TiBr2 in P-3m1, No. 164 (at 300 K) was studied in r2SCAN+U+rVV10, where its median speed (heat carriers along the best direction) equals 1.6 km/s and its median lifetime (heat carriers along the best direction) equals 12 ps. Al2SnO4F2 in Pnma, No. 62 (at 600 K) was studied in r2SCAN, where its lattice thermal conductivity within one 100 nm grain (a) equals 3.4 W/(m K), its lattice thermal conductivity within one 100 nm grain (b) equals 3.8 W/(m K) and its lattice thermal conductivity within one 100 nm grain (c) equals 3.2 W/(m K). Within r2SCAN, Zn2SiO5 in Imm2, No. 44 is found to have a largest Pockels coefficient of 0.61 pm/V, a largest n3r of 3.02 pm/V and a largest n3r over the permittivity along the field of 0.56 pm/V. LaNiC2 in Amm2 was studied in r2SCAN, where its plasma energy equals 3.2 eV, its root mean square Fermi speed equals 0.32 ×10⁶ m/s, its states of both spins at Fermi level equals 0.51 per eV per atom, its electron phonon coupling lambda equals 0.77, its transport electron phonon coupling equals 0.80 and its phonon energy below which half of the transport coupling lies equals 34 meV. Within r2SCAN+U and HSE06, LiNbO3-type MnTiO3 is found to have a largest shear thickness coupling k2 of 27.6 %, a largest clamped film e31f of 2.63 C/m² and a largest harvesting figure of 19.2 GPa. Conduction-band electrons in YOF in Pnma, No. 62 was studied in HSE06 + SOC, where its Seebeck coefficient at 300 K (doping 1e+18 per cm³) equals -756 μV/K, its Seebeck coefficient at 300 K (doping 1e+19 per cm³) equals -558 μV/K, its Seebeck coefficient at 300 K (doping 1e+20 per cm³) equals -361 μV/K and its Seebeck coefficient at 300 K (doping 1e+21 per cm³) equals -176 μV/K. Zn2GeSiP4 in I-4, No. 82 was studied in HSE06, where its electronic permittivity equals 9.28, its refractive index equals 3.05, its birefringence equals 0.027, its reflectance below the gap equals 0.256 and its electronic polarisability equals 27.2 Å³ per formula unit. ZnScRhO4 in Imma, No. 74 was studied in r2SCAN, where its nearest neighbours (Zn–O) equals 1.94 Å, its nearest neighbours (Rh–O) equals 2.07 Å and its nearest neighbours (Sc–O) equals 2.09 Å. NaInSe2 in R-3m, No. 166 was studied in r2SCAN, where its electronic permittivity equals 6.48, its ionic permittivity equals 9.62, its refractive index equals 2.55, its birefringence equals 0.407, its reflectance below the gap equals 0.190 and its electronic polarisability equals 14.9 Å³ per formula unit. Within r2SCAN, the manganese 2p core state in MnFeAl2 in P4/mmm, No. 123 (reference: ferromagnetic MnP, in space group 62) is found to have a binding energy from the Fermi level of 638.46 eV, a binding energy shift of -0.24 eV, an initial state part of the shift of -0.63 eV and a screening part of the shift of 0.39 eV. Sr2Ca2As2O in I4/mmm, No. 139 was studied in r2SCAN + SOC, where its undoped carriers of each sign (900 K) equals 1.1e+16 per cm³. Within r2SCAN+rVV10 and r2SCAN, SrCaTe2 in R-3m, No. 166 is found to have an electron Frohlich coupling of 1.25, an electron polaron binding of 31 meV, an electron polaron mass of 0.46 m_e, a hole Frohlich coupling of 1.39, a hole polaron binding of 34 meV and a hole polaron mass of 0.68 m_e. Hole transport in LiNO3 in R-3c, No. 167 was studied in r2SCAN + SOC, where its highest power factor over relaxation time (300 K) equals 43 ×10¹⁰ W/(m K² s), its highest power factor over relaxation time (600 K) equals 54 ×10¹⁰ W/(m K² s) and its highest power factor over relaxation time (900 K) equals 56 ×10¹⁰ W/(m K² s). Within r2SCAN, Sc4N2S3 in C2/m (at 300 K) is found to have a median free path (heat carriers) of 37 nm, a median speed (heat carriers) of 3.7 km/s and a median lifetime (heat carriers) of 8.8 ps. Within r2SCAN, G-phase Nb6Ni16Ge7 is found to have an electron phonon coupling lambda of 0.34, a three lowest branches share of lambda of 8 %, a superconducting temperature of 0.00 K, a superconducting temperature anisotropic of 0.00 K, a Sommerfeld coefficient with phonon enhancement of 65 mJ/(K² mol of formula units) and a states of both spins at Fermi level of 0.71 per eV per atom. Hole transport in AsSe2 in C2/m, No. 12 was studied in r2SCAN + SOC (remark: The undoped crystal's own electrons and holes change the coefficient by 10 μV/K or more up to 10¹⁹ per cm³ at 900 K, and the second set's often at heavier doping and lower temperature too. Those values hang on the gap, and on giving electrons and holes the same relaxation time. r2SCAN usually makes a gap too narrow. HSE06 gives these bands a gap of 1.08 eV), where its Seebeck coefficient at 600 K (doping 1e+18 per cm³) equals 660 μV/K, its Seebeck coefficient at 600 K (doping 1e+19 per cm³) equals 470 μV/K, its Seebeck coefficient at 600 K (doping 1e+20 per cm³) equals 275 μV/K and its Seebeck coefficient at 600 K (doping 1e+21 per cm³) equals 104 μV/K.